r2SCAN+rVV10 run on C12H15ClN2O5 [P-1] finished: calculated least direct gap = 3.54 eV
DFT-HSE06 run on orthorhombic Ni2O7S [Pmn21, orthorhombic] finished: calculated least direct gap = 4.22 eV
DFT-HSE06 run on tetragonal ordered ZnSn0.5Si0.5As2 [I-4, tetragonal] finished: calculated least direct gap = 1.37 eV, calculated band gap with spin-orbit coupling = 1.26 eV, calculated least direct gap with spin-orbit coupling = 1.26 eV
DFT-HSE06 run on tetragonal calcium tin sulfide Ca3SnS4 [P4/mmm, tetragonal] finished: calculated least direct gap = 0.75 eV, calculated band gap with spin-orbit coupling = 0.69 eV, calculated least direct gap with spin-orbit coupling = 0.70 eV